According to HSE, Al substituting for Zn in Au2ZnAt4 in P-42m (1 in 4) has a calculated ε(lowest unoccupied) − ε(highest occupied) of 0.000 eV.
According to r²SCAN, a carbon-on-nitrogen substitution (CN) (next to 2 Ge and 2 Si) in SnGe2Si3N8 in Imm2, #44 (substituted fraction x = 1/16) has a cell parameter a of 5.762 Å, a unit-cell parameter b of 5.762 Å, a cell parameter along the c axis of 8.192 Å, a ⟨d_NN⟩ (dopant site, 4-fold coordination) of 1.978 Å and a change in cell volume per atom of 0.998 %.
At the HSE12+SOC level, the (100) surface of ZnCu2Y in Pnma, #62 (6.8 Å thin film) shows a work function φ of 4.12 eV.
At the HISS level, the (110) surface of RuRhCo in I4mm (9.3 Å film) (remark: doubtful: it includes the strain energy of another functional's geometry) shows a surface energy of 1.88 J/m².
At the HSE level, the (010) surface of Sc4NS in C2/m, #12 (6.7 Å thin film) shows a calculated band gap of 0.00 eV.
According to optPBE-vdW, Rh3Ni in I4/mmm has a total magnetic moment per atom of 0.13 μB/atom.
In the lab, bulk AlAs (zincblende, F-43m) shows a smallest direct gap of 3.14 eV (300 K, transmission). According to HSE06@PBE, the (110) surface of zinc-blende aluminum arsenide in F-43m, #216 (16.1 Å thin film) has a calculated minimum vertical band gap of 2.244 eV.
At the r²SCAN-L level, Br substituting for S (site 1 of 7) in In8SeS7 in Pm (1 in 14) (remark: doubtful: it includes the strain energy of another functional's geometry) shows a ΔE_sub of 0.83 eV.
According to GGA-PBEsol, a neutral magnesium antisite on the palladium site (MgPd) in PdMg5 in P31m, #157 (72-atom supercell, Mg-rich conditions) has an E_f of 0.05 eV.
At the r²SCAN level, AlBaP2O8 in P-3m1, #164 shows a density of electronic states g(E) within roughly 0.4 eV on either side of the Fermi level of 0.500 states/eV per atom, a VRH shear modulus G of 48.40 GPa, a Young's modulus E in the Hill approximation of 121.9 GPa, an elastic constant C11 of 208.5 GPa, an elastic constant C12 of 91.10 GPa and an elastic constant C13 of 40.53 GPa.
According to HSE, a neutral vacancy on the cesium sublattice (VCs) in Cs3PS3 in R3m, #160 (supercell size: 28 atoms) has an average nearest-neighbor outward relaxation at the defect site of -0.063 Å and a maximum host-atom displacement of 0.433 Å.
At the GGA-PBEsol level, a rhenium-on-manganese substitution (ReMn) in full-Heusler InCu2Mn (substituted fraction x = 1/8) shows a density of electronic states g(E) within roughly 0.4 eV on either side of the Fermi level of 0.382 states/eV per atom, a spin polarization near the Fermi level of -19.60 % and a largest single-site spin moment (m_max) of 3.718 Bohr magnetons.
At the r²SCAN level, a neutral vacancy on the iridium sublattice (VIr) in Zn2Co2Ir2TiHf in P-4m2, #115 (supercell size: 32 atoms) shows an average nearest-neighbor outward relaxation at the defect site of -0.042 Å and a maximum host-atom displacement of 0.147 Å.
According to r²SCAN, an indium-on-palladium substitution (InPd) (site 1 of 4) in Pd7Pt3 in P-1, #2 (substituted fraction x = 1/21) has a cell parameter a of 3.916 Å, a unit-cell parameter b of 5.558 Å, a cell parameter along the c axis of 7.351 Å, a ⟨d_NN⟩ (dopant site, 12-fold coordination) of 2.789 Å and a change in cell volume per atom of 0.892 %.
According to r²SCAN, the (010) surface of Zr5C4N in Immm, #71 (9.3 Å thin film) has a work function φ of 3.42 eV.
According to MACE-MPA-0+D3(BJ) (machine-learned potential), Te substituting for Br in PdSe6Br2 in P-1 (1 in 6) has a ΔE_sub of 0.99 eV.
At the HSE level, the (010) surface of Y6PdCu5 in Cmmm (7.3 Å film) shows a calculated band gap of 0.00 eV.
At the PBEsol+DMFT level, a titanium-on-vanadium substitution (Ti_V) in Ru3V2 in I4/mmm, #139 (substituted fraction x = 1/10) shows a largest paramagnetic-state d-shell local moment at long times of 0.131 Bohr magnetons and a largest unscreened (instantaneous) d-shell local moment of 1.783 Bohr magnetons.
According to MACE-MPA-0+D3(BJ) (machine-learned potential), a lead-on-indium substitution (PbIn) (site 2 of 4) in AlIn4As3Sb2 in P1, #1 (substituted fraction x = 1/12) has a ΔE_sub of 0.77 eV.
According to HSE, GaInPAs in P222_1, #17 has a calculated largest gap near E_F of 1.160 eV and a calculated ε(lowest unoccupied) − ε(highest occupied) of 1.160 eV.
At the vdW-DF2 level, a neutral vacancy on the copper sublattice (VCu) (site 4 of 11) in Cu11Sb3 in Pm, #6 (supercell size: 28 atoms) shows a density of electronic states g(E) within roughly 0.4 eV on either side of the Fermi level of 0.267 states/eV per atom.
At the LC-ωPBE level, AgSbSe in Pnma, #62 shows a calculated band gap of 4.82 eV.
According to MACE-MPA-0+D3(BJ) (machine-learned potential), a neutral vacancy on the potassium sublattice (VK) in LaKO2 in P6_3/mmc, #194 (32-site supercell, all Δμ = 0 relative to the elemental phases) has an E_f of 2.44 eV.
According to GGA-PBEsol, a neutral vacancy on the molybdenum sublattice (VMo) in MoWNb2 in P4/mmm, #123 (32-site supercell, all Δμ = 0 relative to the elemental phases) has an E_f of 3.18 eV.